cleavage of Ti(CH2)Cl3* into TiCl3* and CH2* on γ-TiAl(110) terminated by Al was studied in optB88-vdW//rev-vdW-DF2 (remark: the same calculation in rev-vdW-DF2 missed its lab check; the saddle has no imaginary mode on a rigid slab), where its reaction barrier measured from the adsorbed reactant equals 0.22 eV.
Within HSE06 on r2SCAN geometries, an H atom (neighbours In at 1.98 Å (which has 4 O), Ga at 2.11 Å (4 O), In at 2.17 Å (6 O); nearest O at 2.36 and 2.41 Å) at interstitial H (charge -1; as H on metal; nearest metals In at 2.0 Å, Ga at 2.1 Å, In at 2.2 Å, Ga at 2.6 Å and Ga at 3.0 Å) in amorphous In-Ga-Zn oxide (In:Ga:Zn = 2:2:1) (remark: such values missed their lab check, which had only other elements; a learned potential made the glass; usually not the lowest form at this charge; the sign means little, as η is near 1) is found to have a C_Q (e²qQ/h) of ²H of 0.015 MHz and a quadrupolar asymmetry of 0.89.
Within r2SCAN, an O atom (bonded to 1 Ga and 2 Zn; 2.49 Å from the defect) at an O vacancy (charge 0; the missing O was bonded to 2 Ga and 1 Zn; nearest metals Ga at 1.7 Å, Ga at 1.8 Å, Zn at 1.9 Å, Zn at 2.9 Å and Zn at 3.6 Å) in InGaZnO4 in a low-density amorphous state at 5.24 g/cm³ (remark: such values missed their lab check; a learned potential made the glass; the sign means little, as η is near 1) is found to have a C_Q(¹⁷O) of -5.45 MHz and a quadrupolar asymmetry of 0.95.
Within transition-state theory on optB88-vdW//r2SCAN+rVV10 (no better than guessing on published processes), the initial uptake of MoCl5 after the inhibitor (dimethylamino)trimethylsilane (100 Pa; a layer with a one-molecule gap in each cell wherever it stays) on bare Mo(110) versus amorphous SiO2 with 4.1 F per nm² (precursor at 10 Pa) (remark: r2SCAN+rVV10 missed its lab check on sticking probabilities; first steps on ideal surfaces, not a film's selectivity; one patch of a glass that a learned potential made; the limits are for a further step that takes 1 s or no time; the slab has a lower form; this approach missed its lab check on selectivity; uptake on Mo(110) may be too high; uptake on fluorinated SiO2 is rough) is found to have a lower limit of log10 of the uptake rate on Mo(110) over that on fluorinated SiO2 (250 °C) of 9.8, a lower limit of log10 of the uptake rate on Mo(110) over that on fluorinated SiO2 (400 °C) of 8.8, a lower limit of log10 of the uptake rate on Mo(110) over that on fluorinated SiO2 (550 °C) of 8.0, a upper limit of log10 of the uptake rate on Mo(110) over that on fluorinated SiO2 (250 °C) of 13.0, a upper limit of log10 of the uptake rate on Mo(110) over that on fluorinated SiO2 (400 °C) of 14.1 and a upper limit of log10 of the uptake rate on Mo(110) over that on fluorinated SiO2 (550 °C) of 14.9.
Within r2SCAN+rVV10, the etch step (*Si)GeBr3 + HF(g) + H2O(g) → *SiH + GeBr3F(g) + H2O(g) (HF breaking the last Ge-Si back bond, with H2O as the proton's relay) on Si(111) with a monolayer of H (one on each outermost Si atom) (in-plane cell area of 1.15 nm²) (remark: not checked against measurements) is found to have a coadsorption energy E_coads of both reactant molecules (negative = bound) of -0.86 eV, a reaction energy ΔEr (free reactants → free products) of 0.27 eV, a reaction energy from separated reactants to adsorbed products of -0.26 eV and an energy to remove the two co-adsorbed product molecules to the gas phase of 0.53 eV.
interstitial hydrogen just below the Al/Sc-terminated (111) surface of Al3Sc (1.1 H atoms/nm², lowest-energy site within 2.15 Å below the surface) was studied in rev-vdW-DF2, where its maximum relaxation distance of any host atom equals 0.31 angstrom and its host-lattice strain energy equals 0.20 eV.
Within transition-state theory on rev-vdW-DF2//r2SCAN+rVV10, the reaction Hf(NMe2)4 → HfC8H24N4(H)* (in which the surface's O-H bond parts, with what it took from the surface in brackets; Hf(NMe2)4 = tetrakis(dimethylamido)hafnium) at a full inhibitor layer of bis(dimethylamino)dimethylsilane (bound by SiMe2(NMe2)2 + H* → SiC4H12N* + C2H7N; 1.7 per nm²), less one molecule per cell, on amorphous HfO2 with 6.7 OH per nm² (1.19 nm² cell, gas at 10 Pa) (remark: not checked against measurements; one patch of a glass that a learned potential made; other bonds change too; the product can fall back, so it assumes a further step that takes 1 s; with estimated vibrations) is found to have a log10(net TOF / s⁻¹) at 150 °C, without competing reactions of 4.1, a log10(net TOF / s⁻¹) at 250 °C, without competing reactions of 3.2 and a log10(net TOF / s⁻¹) at 350 °C, without competing reactions of -0.5.
the reaction Co(EtCp)2(g) + AlH3(N(CH3)3)(g) → CoAl(s) + 3/4 CH2CHCCH(g) + 13/2 C2H4(g) + HCN(g) was studied in rev-vdW-DF2 (remark: this method missed its lab check, putting depositions too far uphill), where its ΔE_elec of reaction equals 5.34 eV, its free energy change of the reaction at 200 °C, 1 bar of each gas equals 0.03 eV, its free energy change of the reaction at 300 °C, 1 bar of each gas equals -1.00 eV and its free energy change of the reaction at 400 °C, 1 bar of each gas equals -2.02 eV.
Within r2SCAN with HSE06 band edges, chromium substituting for aluminum in rhombohedral aluminum fluoride (remark: such peaks were too low in GaN; this method missed its lab check on levels) is found to have a luminescence peak if a centre of charge +1 captures an electron radiatively of 6.43 eV.
HCl-induced splitting of Hf(OH)3-OHf(OH)3 (HfO2 model cluster) at its Hf–O bond under aqueous conditions (microsolvated by 3 additional H2O, c(preassociated etchant) = 1 mol/L, entering ligand first adds to the metal center) was studied in PBE0-D3(BJ)/SMD//B3LYP-D4 (remark: this method missed its lab check; the change with temperature is unreliable; the metal has fewer neighbors than in many solids, so may react far more easily than its film; the metal may hold too few waters; ωB97M-V's barriers on metals are below measured ones; forms with a further bridge, which can be much lower, were left out), where its per-bond log10 TST rate (rate in s⁻¹) for 1 M preassociated etchant at T = 80 °C equals 5.3.
The etch step (*O)2Si(OH)2 + HCOOH(g) → (*O)Si(OCHO)(OH)2 + *OH (HCOOH breaking the Si-O back bond; once the site has reacted with 1 H2O) on (101)-oriented α-cristobalite SiO2 with 4.9 single surface silanol groups per square nanometer (in-plane cell area of 1.63 nm²) was studied in RPBE//r2SCAN+rVV10 (remark: not checked against measurements), where its initial-state adsorption energy Ead (negative for binding) equals -0.33 eV, its product energy relative to the separated reactants equals 0.68 eV and its energy of reaction from isolated reactants to product at the most favorable site sampled equals 0.23 eV.
Within r2SCAN+rVV10, pyridine adsorbed on chlorinated rutile TiO2(110), with 2.6 terminal Cl and 2.6 bridging Cl per nm² (non-dissociative adsorption, θ = 0.87 nm⁻²) (remark: not checked against measurements; depends on the slab's thickness) is found to have an energy of adsorption, negative when adsorption is favorable of -1.57 eV.
Within r2SCAN+rVV10, a full inhibitor layer of hexanethiol (bound by HexSH → C6H13S* + ½ H2) on bare Ru(0001) (1.57 nm² cell, 5.7 molecules per nm²) is found to have an average S-Ru distance in the surface bonds of 2.37 angstrom, a mean Q_Bader of a molecule's largest adsorbed fragment of -0.35 e and a change in surface dipole moment per simulation cell from the uninhibited surface (positive when its positive end faces outward) of 2.05 e Å.
Within PBEsol, Ru(i) diffusion in α-alumina (R-3c) (path: the lowest for long-range travel along one line, charge +2) (remark: not checked against measurements) is found to have a minimum eigenvalue of ΔPij = Pij(saddle) − ⟨Pij(ground state)⟩, averaged over orientations, P being the elastic dipole tensor (positive for expansion) of 0.9 eV, a second-largest eigenvalue of the migration dipole tensor P_sad − ⟨Pgs⟩, ground state averaged over its orientations, positive sign for dilation of 10.6 eV and a largest eigenvalue of ΔPij = Pij(saddle) − ⟨Pij(ground state)⟩ averaged over orientations (positive for lattice expansion) of 14.0 eV.
Within scalar-relativistic r2SCAN, an isolated pair of neutral Ni and Hf atoms (lowest electronic state found, positive if the Hf end is positive) is found to have a dipole moment at a separation of 0.7 Å of 4.36 D, a dipole moment at a separation of 0.8 Å of 2.62 D, a dipole moment at a separation of 0.9 Å of 2.83 D, a dipole moment at a separation of 1 Å of 2.89 D, a dipole moment at a separation of 1.1 Å of 2.94 D and a dipole moment at a separation of 1.2 Å of 3.04 D.
the reaction Al(CH3CH(CH2)CH3)2I* → Al(CH3CH(CH2)CH3)I* + CH3CH(CH2)CH3* on Al-terminated θ-CuAl2(001) was studied in RPBE//rev-vdW-DF2 (remark: this method puts whole depositions too far uphill), where its reaction energy with each species adsorbed separately equals -0.46 eV.
Within r2SCAN+rVV10, (Ca, Zr)-codoped w-GaN with Ca on 8.33% and Zr on 8.33% of cation sites ((0001) film, +2% biaxial strain, one Ga40Ca4Zr4N48 SQS, single-domain) (remark: not checked against measurements) is found to have an elastic constant C11 of 272 GPa, an elastic constant C12 of 112 GPa, an elastic constant C13 of 100 GPa, an elastic constant C33 of 263 GPa and an elastic constant C44 of 84 GPa.
Within PBEsol on r2SCAN+rVV10 geometries, an isolated slab with 8 metal-atom layers built from bulk ferroelectric Pca21 Hf0.5Zr0.5O2 in the (111) orientation (polar axis c, Hf and Zr in alternate planes, in-plane lattice relaxed, with areas as cut, bare) (remark: not checked against measurements) is found to have a total energy of the corresponding bulk phase relative to the bulk m-phase (P21/c) of 55.2 meV per cation and a vacuum-level shift on going from the negatively to the positively polarised face of -2.99 eV.
iPrOH adsorbed on Mo(110), with half a layer of O in threefold hollows (2×1) (coverage 0.89 per nm², intact) was studied in rev-vdW-DF2 (remark: not checked against measurements), where its energy of adsorption, negative when adsorption is favorable equals -1.04 eV.
a monolayer of GeS isostructural with SnS (+1% equibiaxial strain, relaxation seeded with a polar structure) was studied in PBEsol (remark: not checked against measurements), where its lattice parameter (armchair) equals 4.072 angstrom, its lattice constant along the zigzag (ZZ) axis equals 3.774 angstrom, its thickness from atomic positions (z_max − z_min) equals 2.42 angstrom, its off-center displacement of the metal ions along the armchair axis equals 0.377 angstrom, its 2D electric polarization in the plane of the sheet equals 371 pC/m and its Z_eff per metal atom over its polar displacement equals 4.7 e.
amorphous Mo65O35 (melt-quenched) was studied in PBEsol (remark: a learned potential made the glass), where its typical spacing between each oxygen atom and the closest other oxygen atom equals 2.55 angstrom, its typical O–Mo distance (closest Mo to each O) equals 2.02 angstrom and its typical spacing between each molybdenum atom and the closest other molybdenum atom equals 2.53 angstrom.
Within harmonic transition-state theory on r2SCAN+rVV10//rev-vdW-DF2, the reaction Ti(N(CH3)2)4* → Ti(N(CH3)2)3* + N(CH3)2* on Si-terminated C54-TiSi2(111) precovered with 17.6 Ti per nm² (1.82 nm² cell) (remark: the same calculation in rev-vdW-DF2 missed its lab check on clean surfaces' barriers; the program warned about an electronic state; the barrier may be too high, as the path starts above the reactants' lowest state; may be too fast, as any rise to the separated fragments isn't counted) is found to have a log10(k1/s⁻¹), forward step, T = 200 °C of 9.0, a log10(k1/s⁻¹), forward step, T = 300 °C of 9.4 and a log10(k1/s⁻¹), forward step, T = 400 °C of 9.8.
Within HSE06 on r2SCAN+rVV10 geometries, antipolar orthorhombic (Pbca) HfO2 with Si on 6.25% of the cation sites (clamped to the polar phase's (111) plane at -3% biaxial strain, in its own lowest orientation, one quasi-random Hf30Si2O64 cell) (remark: not checked against measurements; the monoclinic phase is strongly distorted) is found to have an E_rel (reference: monoclinic film) of 85.4 meV per formula unit.
Within scalar-relativistic LDA, a single gas-phase pair of neutral Cu and Pt atoms (energies in the center-of-mass system, collision at zero impact parameter, lowest state found) (remark: not checked against measurements; lacks spin-orbit coupling, which matters here) is found to have a closest-approach distance at 1 eV of 1.716 angstrom, a closest-approach distance at 3 eV of 1.655 angstrom, a closest-approach distance at 10 eV of 1.520 angstrom, a closest-approach distance at 30 eV of 1.335 angstrom and a closest-approach distance at 100 eV of 1.096 angstrom.